Calculated properties

Within GW (G0W0@PBE), AlBN2 (P3m1) is found to have a calculated lowest direct bandgap of 6.628 eV.